DFT results

Calculations on a (001) slab of PtNi2 [I4_1/amd, no. 141] (16.5 Å film) with DFT (r2SCAN) yield a magnetic moment of 0.68 μB/atom.

With hybrid DFT (HSE06), we obtain for Na2MgCoF6 [R3, no. 146] a magnetic moment of 0.30 μB/atom.

With DFT (r2SCAN), we obtain for a (110) slab of Ir4CoAl5 [P4/mmm, no. 123] (6.3 Å film) a magnetic moment of 0.08 μB/atom.

Calculations on a (001) slab of perovskite YbVO3 (7.8 Å film) with DFT (r2SCAN) (remark: 4f moments left out) yield a magnetic moment of 0.20 μB/atom.

With hybrid DFT (HSE06), we obtain for a (010) slab of YScFe2CGe2 [Cm, no. 8] (5.8 Å film) a magnetic moment of 0.59 μB/atom.

Calculations on a (0001) slab of Ni3Fe [P6_3/mmc, no. 194] (4.0 Å film) with r2SCAN+rVV10 (remark: doubtful) yield a magnetic moment of 1.37 μB/atom.

Calculations on BaIrPtO6 [P312, no. 149] with DFT (r2SCAN) yield a magnetic moment of 0.33 μB/atom.

Calculations on a (100) slab of UCuPO [P4/nmm, no. 129] (5.6 Å film) with DFT (r2SCAN) yield a magnetic moment of 0.51 μB/atom.

Calculations on a (110) slab of quaternary Heusler CrFeCoGe (4.0 Å film) with DFT (r2SCAN) yield a magnetic moment of 1.29 μB/atom.

With DFT (LDA), we obtain for a film with its surfaces parallel to the (10-11) planes of FeSn (about 8 Å thick) a magnetic moment of 0.96 μB/atom.

Calculations on a (100) film of Pt2Pd3Zn2 (about 13 Å thick (on the ordered crystal's own axes), with Ni for the outermost Pd) with DFT (r2SCAN) yield a magnetic moment of 0.12 μB/atom.

With DFT (LDA), we obtain for a (100) slab of CoPtCu [I4mm, no. 107] (5.3 Å film) a magnetic moment of 0.72 μB/atom.

Calculations on the (110) surface of MnRu2Sn [Fm-3m] (8.7 Å film) with r2SCAN+rVV10 (remark: not the ground state) yield a magnetic moment of 0.77 μB/atom.

With DFT (r2SCAN), we obtain for the (100) surface of PrTeCl [P4/nmm] (4.4 Å film) a magnetic moment of 0.67 μB/atom.

With hybrid DFT (HSE06), we obtain for a (0001) slab of Ba3MnN3 [P6_3/m, no. 176] (13.6 Å film) a magnetic moment of 0.17 μB/atom.

With N12, we obtain for Sc5Co4Sn [P4/mmm] (remark: doubtful) a magnetic moment of 0.03 μB/atom.

Calculations on VRuIrGa [F-43m, no. 216] with DFT (r2SCAN) yield a magnetic moment of 0.25 μB/atom.

Calculations on the (110) surface of Hf3ZrFe4 [P4/mmm] (6.6 Å film) with DFT-PBEsol yield a magnetic moment of 0.30 μB/atom.

With v2-sregTM, we obtain for Np2Se5 [P4_2/nmc, no. 137] (remark: doubtful: the k-mesh, or the interpolation on it, may be too coarse) a magnetic moment of 0.88 μB/atom.

With rev-vdW-DF2, we obtain for 2H-VS2 [P6_3/mmc, no. 194] a magnetic moment of 0.25 μB/atom.

Calculations on the (110) surface of RuFeIr4 [Pmmm] (6.5 Å film) with TASK yield a magnetic moment of 0.53 μB/atom.

Calculations on Mn3FeSn2F12 [C2, no. 5] with DFT (r2SCAN) yield a magnetic moment of 1.06 μB/atom.

Calculations on K2NaLi3Ni2O4 [C222] with LDA+U yield a magnetic moment of 0.17 μB/atom.

Calculations on the (001) surface of EuNiSi2 [Cmcm] (6.0 Å film) with DFT (r2SCAN) (remark: not the ground state) yield a magnetic moment of 1.75 μB/atom.

Calculations on CrAl4 [I4/m, no. 87] with r2SCAN+SOC yield a magnetic moment of 0.13 μB/atom.

Calculations on CoNi2Ga [P4/mmm, no. 123] with DFT (LDA) yield a magnetic moment of 0.43 μB/atom.

With DFT-PBEsol, we obtain for the (001) surface of Fe2Ni [Cmcm] (8.5 Å film) a magnetic moment of 2.01 μB/atom.

With hybrid DFT (HSE06), we obtain for the (110) surface of HfRuFeGa [F-43m] (4.3 Å film) a magnetic moment of 0.67 μB/atom.

Calculations on the (11-20) surface of corundum-type V2O3 [R-3c] (7.2 Å film) with DFT-PBEsol yield a magnetic moment of 0.13 μB/atom.

With hybrid DFT (HSE06), we obtain for MoWMnAl [F-43m] a magnetic moment of 0.98 μB/atom.

Calculations on a film with its surfaces parallel to the (101) planes of CoAu5 (about 11 Å thick ({331} on the underlying cubic axes), with Zn for the outermost Au) with DFT (r2SCAN) yield a magnetic moment of 0.33 μB/atom.

With hybrid DFT (HSE06), we obtain for the (100) surface of VO2 [P-1] (9.2 Å film) a magnetic moment of 0.33 μB/atom.